Computed values

In the lab, Bi2O5Se (Aem2) shows a formation enthalpy of -902.5 kJ/mol (298.15 K, determinations scatter widely, none recommended, solution calorimetry). Calculations on α-Bi₂O₅Se with DFT (r2SCAN) yield a formation energy of -1.20 eV/atom.
In the lab, CoSe2 (Pa-3) shows a formation enthalpy of -92.5 kJ/mol, or -0.32 eV/atom (298.15 K, from cell measurements at 343 to 431 K, electrochemical cell). Calculations on cubic CoSe2 [Pa-3] with DFT-LDA yield a formation energy of -0.41 eV/atom.